DFT results

We ran HSE06 on a Si vacancy near the interface of HfO2 on Si(001) (3.0 Å into the Si from interface 2, the lower (001) face of Si against HfO2, at a site bonded to 4 Si) (remark: one site in one model; a nearby site is lower; a lower state of another sort isn't counted; not converged with the cell's size; a broken-symmetry spin state; this method missed its lab check; includes rebonding) and found that its vertical trap level E<sub>T</sub> − E<sub>V</sub>(Si) for charge +1 → 0 is 0.81 eV, its E(q = 0, geometry of q = +1) − E(q = 0, relaxed geometry) is 0.54 eV, its vertical trap level E<sub>T</sub> − E<sub>V</sub>(Si) for charge 0 → +1 is -0.09 eV, its E(q = +1, geometry of q = 0) − E(q = +1, relaxed geometry) is 0.36 eV and its mass-weighted atomic displacement on charge capture or emission, ΔQ (+1/0) is 8.2 amu^½ Å.